revPBE+D3(BJ) predicts that the (100) face of Ag2As2Sr in P4/nmm, No. 129 (d_slab = 4.4 Å) has an average DOS within approximately ±0.2 eV of the Fermi level of 0.464 states/eV per atom.
r²SCAN gives the (100) face of NiPdSi2 in Pmn21, No. 31 (d_slab = 5.1 Å) an average DOS within approximately ±0.2 eV of the Fermi level of 0.363 states/eV per atom.
MS2 gives a sheet of HfSeTe in P3m1, No. 156 (3L) an average DOS within approximately ±0.2 eV of the Fermi level of 0.203 states/eV per atom.
LDA (VWN) predicts that the (001) surface of orthorhombic PtSi in Pnma (12.0 Å film) has an average DOS within approximately ±0.2 eV of the Fermi level of 0.306 states/eV per atom.
r²SCAN gives Cl2FeP2Ti2 in Cm, No. 8 (remark: doubtful) an average DOS within approximately ±0.2 eV of the Fermi level of 0.644 states/eV per atom.
DFT-LDA predicts that the (111) surface of fluorite-type Al2Cu in Fm-3m (13.2 Å film) has an average DOS within approximately ±0.2 eV of the Fermi level of 0.398 states/eV per atom.
GGA-PBE predicts that the (11-20) face of PtSeTe in P-3m1, No. 164 (d_slab = 7.8 Å) has an average DOS within approximately ±0.2 eV of the Fermi level of 0.580 states/eV per atom.
r²SCAN predicts that the (110) face of Ag2Cd in Immm, No. 71 (d_slab = 9.8 Å) has an average DOS within approximately ±0.2 eV of the Fermi level of 0.334 states/eV per atom.
GGA-PBE predicts that the (11-20) face of CNTi2 in R-3m, No. 166 (d_slab = 9.1 Å) has an average DOS within approximately ±0.2 eV of the Fermi level of 0.471 states/eV per atom.
GGA-PBE gives the (010) face of InSn in C2/m, No. 12 (d_slab = 5.1 Å) (remark: doubtful) an average DOS within approximately ±0.2 eV of the Fermi level of 0.449 states/eV per atom.
GGA-PBE gives the (010) face of CoFe in P21/m, No. 11 (d_slab = 10.0 Å) an average DOS within approximately ±0.2 eV of the Fermi level of 0.916 states/eV per atom, a spin polarization near the Fermi level of -68.05 % and a largest on-site spin moment of 2.796 μ_B.
r²SCAN gives the (010) face of C3Hf2Ti in Immm, No. 71 (d_slab = 9.0 Å) an average DOS within approximately ±0.2 eV of the Fermi level of 0.142 states/eV per atom.
RPBE predicts that Si2CGe in P3m1 has an average DOS within approximately ±0.2 eV of the Fermi level of 0.163 states/eV per atom.
GGA-PBEsol predicts that AgAl in P-6m2, No. 187 has an average DOS within approximately ±0.2 eV of the Fermi level of 0.258 states/eV per atom and a mean Fermi velocity ⟨v_F⟩ of 9.831 10⁵ m/s.
r²SCAN predicts that a (111) film of Sc (about 8 Å thick, with Ti for the outermost Sc) has an average DOS within approximately ±0.2 eV of the Fermi level of 1.155 states/eV per atom, a spin polarization near the Fermi level of -3.82 % and a largest on-site spin moment of 1.355 μ_B.
GGA-PBE gives the (110) surface of Ta in Im-3m (9.3 Å film) an average DOS within approximately ±0.2 eV of the Fermi level of 1.313 states/eV per atom.
GGA-PBE gives MoTaW in Fmm2, No. 42 an average DOS within approximately ±0.2 eV of the Fermi level of 0.474 states/eV per atom and a mean Fermi velocity ⟨v_F⟩ of 7.719 10⁵ m/s.
GGA-PBE predicts that the (010) face of N3NbTiZr in Imm2, No. 44 (d_slab = 6.6 Å) has an average DOS within approximately ±0.2 eV of the Fermi level of 0.398 states/eV per atom.
GGA-PBE predicts that L12 Ag3Mg in Pm-3m, No. 221 has an average DOS within approximately ±0.2 eV of the Fermi level of 0.297 states/eV per atom.
GGA-PBE predicts that a (100) film of cobalt monogermanide (~11 Å thick) has an average DOS within approximately ±0.2 eV of the Fermi level of 0.733 states/eV per atom.
GGA-PBE gives the (110) face of AgCo in P4/nmm, No. 129 (d_slab = 5.8 Å) an average DOS within approximately ±0.2 eV of the Fermi level of 0.660 states/eV per atom, a spin polarization near the Fermi level of -52.26 % and a largest on-site spin moment of 1.865 μ_B.
GGA-PBEsol predicts that the (001) face of N5Ti4Zr in I4/m, No. 87 (d_slab = 8.6 Å) has an average DOS within approximately ±0.2 eV of the Fermi level of 0.463 states/eV per atom.
GGA-PBEsol gives the (001) face of C11b tungsten disilicide (d_slab = 7.9 Å) an average DOS within approximately ±0.2 eV of the Fermi level of 0.607 states/eV per atom.
r²SCAN+D3(BJ) gives a sheet of S6SnTaTi in R3, No. 146 (1-layer slab) an average DOS within approximately ±0.2 eV of the Fermi level of 0.195 states/eV per atom.
GGA-PBE gives the (11-20) face of L11 CuNi (d_slab = 8.7 Å) an average DOS within approximately ±0.2 eV of the Fermi level of 1.157 states/eV per atom.
PBE+D3(BJ) gives PdTa2S4Se2 in C2/m an average DOS within approximately ±0.2 eV of the Fermi level of 0.181 states/eV per atom.
r²SCAN+rVV10 gives TiZrCN in P4/mmm an average DOS within approximately ±0.2 eV of the Fermi level of 0.315 states/eV per atom and a mean Fermi velocity ⟨v_F⟩ of 6.433 10⁵ m/s.
r²SCAN gives the (10-10) face of MoN2Ti in P-3m1, No. 164 (d_slab = 7.4 Å) an average DOS within approximately ±0.2 eV of the Fermi level of 0.571 states/eV per atom.
GGA-PBE gives TaGe2 in Fddd an average DOS within approximately ±0.2 eV of the Fermi level of 0.389 states/eV per atom.
PW91 predicts that rock-salt titanium nitride has an average DOS within approximately ±0.2 eV of the Fermi level of 0.428 states/eV per atom and a mean Fermi velocity ⟨v_F⟩ of 6.968 10⁵ m/s.
optB88-vdW predicts that a (100) film of IrPtSi2 (roughly 7 angstroms thick, using the ordered phase's crystallographic axes) has an average DOS within approximately ±0.2 eV of the Fermi level of 0.532 states/eV per atom.
GGA-PBE gives HfSn in P213, No. 198 an average DOS within approximately ±0.2 eV of the Fermi level of 0.815 states/eV per atom.